Q: What does r²SCAN+rVV10 give for a single Bi adatom on monolayer MoTe2 (unreacted with the surface) (remark: this method missed its lab check)?
A: The energy gain on adsorption of an isolated atom, E(slab) + E(free atom) − E(adatom/slab) is 0.37 eV.

Q: What does rev-vdW-DF2 give for Bi/β-Si₃N₄(0001) (single adatom, clean surface) (unreacted with the surface) (remark: the same calculation in r2SCAN+rVV10 missed its lab check; the surface is metastable, as it has a lower form)?
A: The energy gain on adsorption of an isolated atom, E(slab) + E(free atom) − E(adatom/slab) is 3.04 eV.

Task: estimate the r²SCAN+rVV10 result for a single Ir adatom on fluorinated α-Al2O3(0001), with 15.3 bridging F per nm² (unreacted with the surface) (remark: this method missed its lab check).
Answer: energy gain on adsorption of an isolated atom, E(slab) + E(free atom) − E(adatom/slab) 0.26 eV

Task: estimate the DFT (PBEsol) result for Cu/Ge(100)-p(2×2) (single adatom, clean surface with buckled dimers) (unreacted with the surface) (remark: the same calculation in r2SCAN+rVV10 missed its lab check; an atom lies within the surface).
Answer: energy gain on adsorption of an isolated atom, E(slab) + E(free atom) − E(adatom/slab) 3.59 eV

Q: What does r²SCAN+rVV10 give for a single Ta adatom on α-cristobalite SiO2(101) with 2.4 OSiMe3 and 2.4 OH per nm² (unreacted with the surface) (remark: this method missed its lab check; an atom lies within the surface; rests on an intact structure that is metastable against reacting with the surface)?
A: The energy gain on adsorption of an isolated atom, E(slab) + E(free atom) − E(adatom/slab) is 0.84 eV.

Task: estimate the r²SCAN+rVV10 result for a single Nb adatom on bare C54-TiSi2(001) (including any reaction with the surface) (remark: this method missed its lab check; may include a change of the surface itself; it reacts with the surface, and a lower structure may well be missing; the thin slab distorts; the surface is metastable, as it has a lower form).
Answer: energy gain on adsorption of an isolated atom, E(slab) + E(free atom) − E(adatom/slab) 8.69 eV

Task: estimate the HSE06+D3(BJ)//r²SCAN+rVV10 result for a single aluminum adatom supported on monolayer HfS₂ in the 1T phase (unreacted with the surface) (remark: the same calculation in r2SCAN+rVV10 missed its lab check; the program warned about an electronic state).
Answer: energy gain on adsorption of an isolated atom, E(slab) + E(free atom) − E(adatom/slab) 2.40 eV

Task: estimate the rev-vdW-DF2 result for a single Co adatom on hydroxylated monoclinic HfO2(-111), with 2.3 terminal OH and 2.3 bridging OH per nm² (unreacted with the surface) (remark: the same calculation in r2SCAN+rVV10 missed its lab check).
Answer: energy gain on adsorption of an isolated atom, E(slab) + E(free atom) − E(adatom/slab) 2.41 eV

Task: estimate the RPBE result for an isolated Ta adatom on the bare RuAl(110) surface (unreacted with the surface) (remark: the same calculation in r2SCAN+rVV10 missed its lab check).
Answer: energy gain on adsorption of an isolated atom, E(slab) + E(free atom) − E(adatom/slab) 6.72 eV

Task: estimate the HSE06+D3(BJ)//r²SCAN+rVV10 result for an isolated Mg adatom on the bare InP(110) surface (unreacted with the surface) (remark: the same calculation in r2SCAN+rVV10 missed its lab check; the intact adatom is only metastable).
Answer: energy gain on adsorption of an isolated atom, E(slab) + E(free atom) − E(adatom/slab) 1.75 eV

Q: What does r²SCAN+rVV10 give for a single Mg adatom on bare rutile TiO2(110) (unreacted with the surface) (remark: this method missed its lab check; depends on the slab's thickness)?
A: The energy gain on adsorption of an isolated atom, E(slab) + E(free atom) − E(adatom/slab) is 2.47 eV.

Task: estimate the HSE06+D3(BJ)//r²SCAN+rVV10 result for one Re adatom on the H-saturated 4H-SiC(0001) surface, a single H on each topmost Si atom (including any reaction with the surface) (remark: the same calculation in r2SCAN+rVV10 missed its lab check; it reacts with the surface, and a lower structure may well be missing).
Answer: energy gain on adsorption of an isolated atom, E(slab) + E(free atom) − E(adatom/slab) 2.92 eV

Q: What does r²SCAN+rVV10 give for Mn_1 on Ti(0001) (unreacted with the surface) (remark: this method missed its lab check; the slab's magnetism may be an artefact)?
A: The energy gain on adsorption of an isolated atom, E(slab) + E(free atom) − E(adatom/slab) is 3.08 eV.

Q: What does RPBE give for an isolated Sn adatom on TiN(111) with F adsorbed at full coverage on the would-be N sites of the next layer (unreacted with the surface) (remark: the same calculation in r2SCAN+rVV10 missed its lab check; rests on an intact structure that is metastable against reacting with the surface; an idealized termination)?
A: The energy gain on adsorption of an isolated atom, E(slab) + E(free atom) − E(adatom/slab) is 0.11 eV.

Task: estimate the DFT (PBEsol) result for Zn_1 on Rh(111) (unreacted with the surface) (remark: the same calculation in r2SCAN+rVV10 missed its lab check).
Answer: energy gain on adsorption of an isolated atom, E(slab) + E(free atom) − E(adatom/slab) 2.00 eV